atomic C adlayer on Si-terminated CoSi2(111), 1.12 nm² cell
functional: RPBE//rev-vdW-DF2
remark: not checked against measurements; the surface itself rearranges
mean reaction energy per adsorbate for forming the adlayer from CH4(g) and H2(g), at 0.9 nm⁻²: 3.20 eV
mean reaction energy per adsorbate for forming the adlayer from CH4(g) and H2(g), at 9.9 nm⁻²: 2.79 eV
mean reaction energy per adsorbate for forming the adlayer from CH4(g) and H2(g), at 13.5 nm⁻²: 2.90 eV

gas-phase reaction Hf(CH3)2Cp2 + SiH(OSiH3)3 → HfH(CH3)Cp2 + Si(CH3)(OSiH3)3, second reactant: a molecular model of a hydride; surface modeled: silica
functional: PW6B95-D3(BJ)//ωB97X-D3(BJ)
remark: not checked against measurements
activation enthalpy at 298 K relative to the separated reactants on the singlet surface: 48.6 kJ/mol